Calculated properties

YZn3 on 6H-SiC(000-1) / r²SCAN with HSE06 band edges (remark: this method failed its lab check) / n-type Schottky barrier 1.85 eV / p-type Schottky barrier 1.06 eV
amorphous Ta0.8Si0.2O2.4 on a Ga2AsSb substrate / r²SCAN with hybrid band edges (remark: a learned potential made the glass; this method failed its lab check) / conduction band offset ΔE_c (positive if lower in Ga2AsSb) 1.626 eV / valence band offset ΔE_v (positive if lower in Ta0.8Si0.2O2.4) 4.023 eV
I-42m Cu2HgSiTe4(001) on P-3m1 BaMg2P2(10-11) / r²SCAN+rVV10 / separation work 0.77 J/m² / minimum atom–atom distance between film and substrate 2.25 angstrom / interface dipole (ID) 0.98 eV
film of CaMoO4 (001) on cubic HfO2 (110) / r²SCAN+rVV10 with HSE06 band edges / valence band offset ΔE_v (positive if lower in HfO2) -1.53 eV / conduction band offset ΔE_c (positive if lower in HfO2) -2.14 eV
P63/mmc Ta3AlC2(0001) on F-43m ZnSe(111)A / r²SCAN+rVV10 with HSE06 band edges (remark: this method failed a lab check: a barrier's change between two metals on one substrate) / n-type Schottky barrier 0.40 eV / p-type Schottky barrier 1.94 eV
hexagonal CdSe (11-20) on BAs (110) / r²SCAN+rVV10 / separation work 0.46 J/m² / minimum atom–atom distance between film and substrate 2.06 angstrom / interface dipole (ID) -0.51 eV
film of HfS2 (0001) on Ba2PCl (0001) / r²SCAN+rVV10 with HSE06 band edges / valence band offset ΔE_v (positive if lower in Ba2PCl) -0.86 eV / conduction band offset ΔE_c (positive if lower in Ba2PCl) -0.83 eV
ErMg (100) on ScAlN2 (010) [wurtzite (10-10)] / r²SCAN+rVV10 / minimum atom–atom distance between film and substrate 2.23 angstrom / interface dipole (ID) 1.42 eV
Cr (110)/YPO4 (100) interface / r²SCAN+rVV10 (remark: this method failed a lab check: a work of adhesion's change between two substrates) / ideal work of separation (W_sep) 1.16 J/m² / W_ad (capped at 2γ_metal) 1.16 J/m² / θ_c 129 deg
P6/mmm TaB2(0001) on Pm-3m NbIr3(111) / r²SCAN+rVV10 / separation work 5.92 J/m² / minimum atom–atom distance between film and substrate 2.51 angstrom / contact potential -0.46 eV
CaCd2P2 (0001) on Sb2S3 (100) / r²SCAN+rVV10 / separation work 0.37 J/m² / minimum atom–atom distance between film and substrate 2.67 angstrom / interface dipole (ID) -0.05 eV
amorphous Lu0.8Sc0.2O1.5 on a GaN substrate / dielectric-dependent PBE0 (remark: a learned potential made the glass) / calculated insulator band gap 5.764 eV
amorphous HfSiO4 with a crystalline NiW metal gate, with 4.5 O/nm² at the interface / r²SCAN (remark: a learned potential made the glass) / Φ_m,vac (separated metal slab) 5.031 eV / work of adhesion W_ad for rigid separation 1.591 J/m²
Hf substituting for Ni at the NiSi0.5Ge0.5(10-1)/Si0.5Ge0.5(111) interface, 1.88×10¹⁴/cm² / r²SCAN (remark: another sort of site lies lower; a lone dopant may differ; an idealized interface; this method failed its lab check) / electron injection barrier at the contact 0.48 eV / barrier height for hole injection from the contact 0.12 eV
cubic GaN (100) contacted by VN (100) / r²SCAN+rVV10 with HSE06 band edges (remark: this method failed a lab check: a barrier's change between two metals on one substrate) / n-type Schottky barrier 1.09 eV / p-type Schottky barrier 1.91 eV
Sc5Si3/InAlP2 (110) contact / r²SCAN / interface energy -0.42 J/m²
Ni3Si/Si (001) contact, with segregated Se / r²SCAN with HSE06 band edges (remark: this method failed its lab check) / n-type Schottky barrier 0.19 eV / p-type Schottky barrier 0.93 eV
RuAl (110)/LaOBr (001) interface / r²SCAN+rVV10 / interfacial separation 2.73 angstrom
amorphous Si0.8Ga0.2O1.9 on a 4H-SiC substrate / r²SCAN with hybrid band edges (remark: a learned potential made the glass; this method failed a lab check: barrier for electrons) / conduction band offset ΔE_c (positive if lower in 4H-SiC) 2.032 eV
amorphous Al0.6Sc0.4O1.5 on GaN / dielectric-dependent PBE0 (remark: a learned potential made the glass) / calculated insulator band gap 6.516 eV
cubic CdSe (110) contacted by HfN (100) / r²SCAN+rVV10 with HSE06 band edges (remark: this method failed a lab check: a barrier's change between two metals on one substrate) / n-type Schottky barrier -0.33 eV / p-type Schottky barrier 1.72 eV
CaCd2Sb2 (0001) on Cs2TeBr6 (111) / r²SCAN+rVV10 / separation work 0.47 J/m² / minimum atom–atom distance between film and substrate 2.87 angstrom / interface dipole (ID) -0.31 eV
Rh(111) on W2B(101) (CuAl2 structure) / r²SCAN+rVV10 / interfacial separation 1.86 angstrom
amorphous Er2Mg2O5 on a GaN substrate / r²SCAN with hybrid band edges (remark: a learned potential made the glass; this method failed a lab check: barrier for electrons; 4f levels left out) / conduction band offset ΔE_c (positive if lower in GaN) 0.992 eV